Calculated properties

DFT-r2SCAN run on barium iridium oxide (Ba₂Ir₃O₈) [C2/m], +1.2% biaxial strain in the (001) plane (remark: doubtful: the average over energy may be far from the value at the Fermi level itself, and can even change the other way) finished: average DOS within approximately ±0.4 eV of the Fermi level = 0.449 states/eV per atom
v2-sregTM run on tantalum sulfide (Ta₅S₈) [C2/m] finished: average DOS within approximately ±0.4 eV of the Fermi level = 0.342 states/eV per atom
DFT-HSE06 run on calcium silver tin arsenide (Ca₃Ag₂Sn₂As₄) [P3̄m1], +1% biaxial strain in the (0001) plane, other dimensions held finished: average DOS within approximately ±0.4 eV of the Fermi level = 0.087 states/eV per atom
HSE06+D3(BJ) run on TaPt₃TeSe₇ [Pm] finished: average DOS within approximately ±0.4 eV of the Fermi level = 0.292 states/eV per atom
r2SCAN-L run on manganese iron silicide (MnFe₂Si) [P4/mmm], spins parallel finished: average DOS within approximately ±0.4 eV of the Fermi level = 0.628 states/eV per atom, spin polarization near E_F = 67.82 %, maximum local spin moment = 2.735 Bohr magnetons
DFT-r2SCAN run on Hf3NbN4 [Fmmm] finished: average DOS within approximately ±0.4 eV of the Fermi level = 0.292 states/eV per atom, configurational energy (Pmmm ordering taken as zero) = -11.20 meV atom⁻¹
WC run on Pd-Au compound PdAu₂ [Fmmm] finished: average DOS within approximately ±0.4 eV of the Fermi level = 0.480 states/eV per atom
DFT-HSE06 run on V-Mo compound V₁₁Mo [Immm], -0.75% uniaxial strain along [010] finished: average DOS within approximately ±0.4 eV of the Fermi level = 1.181 states/eV per atom
DFT-PBEsol run on ordered Fe₂Ga₀.₅Al₂.₅ [P4/mmm], spins alternating (100) planes finished: average DOS within approximately ±0.4 eV of the Fermi level = 0.862 states/eV per atom, maximum local spin moment = 0.671 Bohr magnetons, energy relative to the ferromagnetically initialized state = 12.28 meV per Fe atom
DFT-r2SCAN run on Mo2Re2S3Te5 [P3m1], at 2 GPa finished: average DOS within approximately ±0.4 eV of the Fermi level = 0.383 states/eV per atom, spin polarization near E_F = 21.23 %, maximum local spin moment = 0.617 Bohr magnetons
DFT-r2SCAN run on GeIn₄STe₆ [P3̄m1] finished: average DOS within approximately ±0.4 eV of the Fermi level = 0.243 states/eV per atom
DFT-PBEsol run on CdAg3 [Pnma] finished: average DOS within approximately ±0.4 eV of the Fermi level = 0.278 states/eV per atom, energy difference ΔE with respect to the Pm3̄m phase = 9.44 meV atom⁻¹
DFT-PBEsol run on vanadium tin oxide (V₂SnO₆) [P3̄1m], spins alternating (0001) planes finished: average DOS within approximately ±0.4 eV of the Fermi level = 0.481 states/eV per atom, maximum local spin moment = 0.626 Bohr magnetons, energy relative to the ferromagnetically initialized configuration = 3.90 meV per V atom
DFT-PBEsol run on molybdenum oxide (MoO₂) [Pa3̄], +2.4% shear strain between [001] and [110] finished: average DOS within approximately ±0.4 eV of the Fermi level = 0.490 states/eV per atom, spin polarization near E_F = 23.89 %, maximum local spin moment = 1.694 Bohr magnetons, ΔE vs. the undeformed cell = 2.308 meV atom⁻¹, shear stress = 2.965 GPa
DFT-r2SCAN run on Pd-Sn compound PdSn₃ [Cmce] finished: average DOS within approximately ±0.4 eV of the Fermi level = 0.352 states/eV per atom
HSE06+D3(BJ) run on molybdenum niobium sulfide (MoNbS₄) [Pmmn] finished: average DOS within approximately ±0.4 eV of the Fermi level = 0.322 states/eV per atom
DFT-r2SCAN run on In₃Al₄P₄Bi₃ [R3m] finished: average DOS within approximately ±0.4 eV of the Fermi level = 0.256 states/eV per atom
MN15-L run on Mn-Al compound MnAl₃ [P4₂/mnm], +1.6% biaxial strain in the (001) plane, other dimensions held finished: average DOS within approximately ±0.4 eV of the Fermi level = 0.493 states/eV per atom, spin polarization near E_F = -47.79 %, maximum local spin moment = 2.553 Bohr magnetons
DFT-PBEsol run on ordered Sr₀.₅Ca₀.₅NbO₃ [Pmn2₁] finished: average DOS within approximately ±0.4 eV of the Fermi level = 0.297 states/eV per atom
MS0 run on AlGa₆Sb₆As [R3m], at 2 GPa finished: average DOS within approximately ±0.4 eV of the Fermi level = 0.046 states/eV per atom
DFT-PBEsol run on Ge₅Se₇ [C2/m], +3% uniaxial strain along [100] finished: average DOS within approximately ±0.4 eV of the Fermi level = 0.358 states/eV per atom, ΔE vs. the undeformed cell = 2.501 meV atom⁻¹, longitudinal stress in uniaxial tension (+) or compression (−) = 1.250 GPa
DFT-HSE06 run on In-Zn compound In₅Zn [Pmma], on the lattice of Mg5Zn finished: average DOS within approximately ±0.4 eV of the Fermi level = 0.406 states/eV per atom
DFT-r2SCAN run on Fe3PdNi12 [P4/mmm], +4.5% shear strain between [001] and [110] finished: average DOS within approximately ±0.4 eV of the Fermi level = 0.735 states/eV per atom, spin polarization near E_F = -61.78 %, maximum local spin moment = 3.134 Bohr magnetons
DFT-PBEsol run on CdCrO₆I [P312] (remark: doubtful) finished: average DOS within approximately ±0.4 eV of the Fermi level = 0.289 states/eV per atom, spin polarization near E_F = 82.46 %